Calculated properties

Crystal; Symmetry; Theory; Formation energy [eV/atom]
LiAg2TaSe4; I-4; r2SCAN; -0.68